First-principles data

An In atom (neighbours O at 2.08, 2.10, 2.14, 2.17 and 2.20 Å; nearest metal Ga at 3.04 Å; 5.9 Å from the defect) at an O vacancy holding one H (charge 0; as H on metal; the missing O was bonded to 1 In, 1 Ga and 1 Zn; nearest metals Ga at 1.8 Å, In at 2.0 Å, Zn at 2.5 Å, Zn at 2.8 Å and Ga at 3.6 Å) in non-crystalline InGaZnO4 was studied in HSE06 on r²SCAN geometries (remark: not checked against measurements; a learned potential made the glass; it may ionize in a larger cell; this method's Ga and In couplings were 30 to 70% too small in two measured radicals; the isotropic part lacks core polarization; this form is never the stable one in HSE06), where its ¹¹⁵In isotropic hyperfine coupling constant equals 91.0 MHz, its ¹¹⁵In A-tensor principal value (smallest by absolute value) equals 90.0 MHz, its ¹¹⁵In hyperfine coupling tensor principal component (intermediate in magnitude) equals 90.0 MHz and its principal value of A(¹¹⁵In) with the largest magnitude equals 94.0 MHz.